DFT results

formula & system & theory & remark & mean adsorption energy per O atom (O taken from gaseous H2O minus H2, negative if exothermic) [eV] \\
\hline
a layer of atomic O on the Al-terminated Al3Ta(110) surface & 10.0 O atoms/nm² & rev-vdW-DF2 & this method missed its lab check on pure metals; metastable, as a structure with one of the layer's atoms under the surface lies lower & -1.60 \\
layer of atomic O on the Si-terminated CoSi2(111) surface & 4.0 at./nm² of O & rev-vdW-DF2 & this method missed its lab check on pure metals; the thin clean slab is slightly more stable with its upper planes slid & -0.30 \\